DFT results

| Crystal | Symmetry | System | Theory | Work function [eV] |
|---|---|---|---|---|
| Au8Sn3 | R-3c | (01-12) surface | r²SCAN | 4.71 |
| Zr₆Ni₂N | C2/m, no. 12 | (10-1) face, spin-restricted | r²SCAN | 3.68 |
| Y₅Sb₄Se | Immm, no. 71 | (103) face | r2SCAN+rVV10 | 3.72 |
| Fe₁₃Ge₂ | P-1, no. 2 | (131) face | r²SCAN | 4.71 |
| Nb6ReAu | Pm-3 | (201) surface | r²SCAN | 4.12 |
| Y₂Ir₃Si₅ | Ibam, no. 72 | (010) face | r²SCAN | 4.00 |
| WRh | Pmma, no. 51 | (011) face | r²SCAN | 4.60 |
| LuTiSb | I4/mmm, no. 139 | (001) face | r²SCAN | 2.63 |
| Pt₃B₂ | R-3c, no. 167 | (11-23) face | r²SCAN | 5.48 |
| TaWB | Cmcm, no. 63 | (130) face | r²SCAN | 4.14 |
| ThOs2SiC | Cmcm | (001) surface | r2SCAN+rVV10 | 3.20 |
| LuCu₂Ga | P6₃/mmc, no. 194 | (10-12) face | r²SCAN | 3.80 |